Calculated properties

We ran LAK on r2SCAN geometries on an O atom (bonded to 2 In and 2 Ga; 3.18 Å from the defect) at an O vacancy holding one H (charge -1; as H on metal; the missing O was bonded to 2 In and 1 Zn; nearest metals In at 2.0 Å, In at 2.1 Å, Zn at 2.7 Å, Zn at 3.5 Å and In at 3.6 Å) in low-density amorphous InGaZnO4 (5.53 g/cm³) (remark: such values missed their lab check; a learned potential made the glass; it may ionize in a larger cell; metals trap two of the electrons, and in HSE06 such forms are almost never as stable as charge +1) and found that its quadrupole coupling C_Q of ¹⁷O is 1.69 MHz.